First-principles data

Compound & System & Theory & Remark & Relaxation energy (charge 0, from the geometry of charge -1) [eV] & Huang Rhys factor (charge 0, from the geometry of charge -1) & Effective phonon energy (charge 0, along the 0/-1 configuration coordinate) [meV] & Relaxation energy (charge -1, from the geometry of charge 0) [eV] & Huang Rhys factor (charge -1, from the geometry of charge 0) & Effective phonon energy (charge -1, along the 0/-1 configuration coordinate) [meV] \\
\hline
4H-SiC & Cl$_\text{C}$–v$_\text{Si}$ complex, hk configuration, C(h) and Si(k) sites, total magnetic moment 1 μ_B for q = 0 and 0 μ_B for q = -1 & HISS & such values missed their lab check & 0.46 & 6.3 & 66 & 0.47 & 6.3 & 69 \\